Calculated properties

compound  space group  method  result
NbMoGa  I4mm  DFT (r2SCAN)  shear modulus μ 93.8 GPa; Young modulus 242 GPa; ν 0.29; density ρ 8.82 g cm⁻³; K 192 GPa; universal anisotropy index (5G_V/GR + KV/KR − 6) 0.15
Ca2Ni3N2  Cmce  DFT (r2SCAN)  3d orbital population per Ni atom (occupied states) 8.7; band center ε_3d − EF of occupied Ni states -1.96 eV; 2p orbital population per N atom (occupied states) 4.5; band center ε_2p − EF of occupied N states -4.85 eV
Ca8Mg2In  Imm2  DFT (r2SCAN)  mean Bader atomic volume of calcium 21.2 Å3; mean Bader atomic volume of magnesium 77.9 Å3; mean Bader atomic volume of indium 71.8 Å3
ScFeCoSi2  I-4m2  hybrid DFT (HSE06)  calculated band gap 0.00 eV
BeSnAsP  Cc  GW (G0W0 from r2SCAN)  calculated direct band gap 1.71 eV; quasiparticle residue at the top of the valence band 0.78; renormalisation factor Z at the conduction-band minimum 0.79; calculated E_gap with SO coupling 1.53 eV; calculated min. direct gap (incl. SOC) 1.66 eV
YB3O6  Pca21  DFT (r2SCAN)  E above hull 18 meV/atom; cohesion energy 6.92 eV/atom; density ρ 4.27 g cm⁻³
YNbO2(SeO3)2  Cmce  DFT (r2SCAN)  ΔHf -2.14 eV/atom
Sn2GeSe3  Immm  r2SCAN+rVV10  ε2 at 3 eV excluding the intraband (Drude) term 21; ε2 at 5 eV excluding the intraband (Drude) term 4.0
Sc4BiSbN  Cmcm  DFT (r2SCAN)  NN Sc–N separation 2.18 angstrom; NN Sc–Sb separation 3.00 angstrom; NN Sc–Bi separation 3.01 angstrom
Ti4Rh5In  P4/mmm  DFT (r2SCAN)  spectral reflectance R(λ) at 450 nm 50 %; spectral reflectance R(λ) at 550 nm 47 %; spectral reflectance R(λ) at 633 nm 46 %; spectral reflectance R(λ) at 650 nm 47 %
Ba3Te2O9  R-3c  DFT (r2SCAN)  ΔHf -2.15 eV/atom
CsNaPtBr6  P312  r2SCAN+rVV10  EFG Vzz (Cs) -5.55 ×10²¹ V/m²; EFG asymmetry (Cs) 0.00; Cs NQCC (absolute value) 0.461 MHz; highest Cs NQR frequency 0.099 MHz; EFG Vzz (Na) 0.45 ×10²¹ V/m²; EFG asymmetry (Na) 0.00